Calculated properties

Compound  System  Method  Remark  Zr 3d5/2 core ionization energy (relative to the vacuum level of the surface with no adsorbate, calibrated using one experimental peak) [eV]
($\bar{1}$11)-oriented monoclinic ZrO$_2$ after surface hydroxylation (4.5 × 10¹⁴ OH/cm² in bridging sites)  surface Zr atom (bonded to 6 O, and to S of the adsorbate; 1.3 Å below the adsorbate-free surface's top heavy atom) beside intact adsorbed BuSH, at a coverage of 0.75/nm²  HSE06 ΔSCF on r2SCAN+rVV10 geometries  its lab check passed, but had no case like this; its calibration, in a metal, may not carry over; at best metastable, as a reacted form is lower; a bond of the surface opens; less sure for a transition metal in a compound  186.29